Simulation summary

r2SCAN+rVV10 gives the reaction F* + BF2* → BF3 (ligand's removal by a reducing agent's fragment; following BF3 → BF2* + F*; the grafted B is bonded to two Mo of the surface) on uncovered Mo(110) surface (1.12 nm² cell) (remark: not checked against measurements) a reaction energy (to the separated products) of 0.85 eV, a reaction energy (to the adsorbed products, before desorption) of -0.04 eV and a desorption energy of the gaseous product of 0.89 eV.

r2SCAN+rVV10//rev-vdW-DF2 predicts that the reaction Ru(dmbd)(CO)3* + O* → Ru(CH3C(CH)C(CH2)CH3)(CO)3* + OH* on Ru(10-15) (dmbd: 2,3-dimethylbutadiene) (remark: this method puts whole depositions too far uphill) has a reaction energy (each species adsorbed separately) of -1.10 eV.